Simulation summary

compound & symmetry & system & functional & d(N–Ge) at the defect [Å] \\
\hline
β-gallium sesquioxide & C2/m & N substituting for O complexed with Ge substituting for Ga (N_O–Ge_Ga), charge state 0, occupying a 4-coordinated Ga site and a 4-coordinated O site, Cs point symmetry & HSE06 at r²SCAN's lattice & 1.786 \\